First-principles data

* Ba₂O₉Sn₂SrTi (P3̄m1, #164): r2SCAN+D3(BJ)-ATM ΔHf -2.83 eV/atom
* Br₄Cs₂Fr₃H (C2/m, #12): r2SCAN computed electronic band gap 3.16 eV